* bare W(110) versus amorphous Si3N4 with 4.3 NH2 and 4.3 NH per nm², initial uptake of MoF6 after the inhibitor 3-hexyne (100 Pa; a layer with a one-molecule gap in each cell wherever it stays), precursor at 10 Pa: transition-state theory on optB88-vdW//r²SCAN+rVV10 (no better than guessing on published processes) (remark: r2SCAN+rVV10 missed its lab check on sticking probabilities; first steps on ideal surfaces, not a film's selectivity; one patch of a glass that a learned potential made; the slab has a lower form; this approach missed its lab check on selectivity; uptake on W(110) may be too high) log10 of the uptake rate on W(110) over that on Si3N4 (250 °C) 0.5, log10 of the uptake rate on W(110) over that on Si3N4 (400 °C) 1.8